Simulation summary

Task: estimate the r²SCAN+rVV10 result for the reaction O-AlMe(OiPr)* + N2H4 → O-Al(OiPr)(NHNH2)* + CH4 (co-reactant's ligand exchange; following O-H* + AlMe2(OiPr) → O-AlMe(OiPr)* + CH4; the grafted Al is bonded to one O and one OH of the surface) on α-cristobalite SiO₂(101) slab with 4.9 single Si–OH groups per square nanometer of surface (lateral cell size 1.63 nm²).
Answer: highest occupied level of the slab relative to the vacuum level after the reaction and removal of any gaseous product -5.31 eV, lowest unoccupied eigenvalue of the final-state slab (E_vac = 0, any gas-phase product removed) -1.25 eV and outward dipole moment change Δμ per cell after the reaction step, relative to the surface before it, excluding any gas-phase product 0.23 e Å